Simulation summary

formula  space group  system  functional  remark  result  measured
Ta3V7C6  P-62m  -  PET-MAD-S 1.6 (machine-learned potential)  -  lowest optical phonon at the zone centre (negative if imaginary) 95.97 cm⁻¹  -
HfSiC$_2$  P3m1  -  DFT (PBEsol)  -  density 7.401 g/cm³; mean distance to the nearest neighbour 1.973 Å; lattice constant a 3.283 Å; lattice constant c 16.63 Å; mean distance from the Hf site to its 4 nearest neighbours 2.117 Å  -
rhombohedral barium metatitanate  -  +1.5% biaxial strain in the (0001) plane  DFT (PBEsol)  -  energy relative to the unstrained cell 5.211 meV/atom; mean in-plane stress, positive in tension 4.508 GPa  -
c-elemental silicon  -  -  DFT (PBE)  without LO-TO splitting  highest zone-center phonon frequency 503 cm⁻¹  highest zone-centre phonon = 520 cm⁻¹ (Raman scattering)
Fe (elemental iron)  Im-3m  spins alternating (110) planes  rSCAN  doubtful: it includes the strain energy of another functional's geometry  energy relative to the ferromagnetic start 631.1 meV per Fe atom  -
L12 MnZn$_3$  -  on the lattice of TiZn3  DFT (PBEsol)  -  mean distance to the nearest neighbour 2.729 Å; mean distance from the Mn site to its 12 nearest neighbours 2.729 Å  -
Ba3SrSn2O8  Amm2  -  DFT (PBEsol)  -  calculated band gap 2.8 eV  -
Fe$_3$Sn  Fm-3m  -  DFT (PBEsol)  without LO-TO splitting  highest zone-center phonon frequency 256 cm⁻¹  -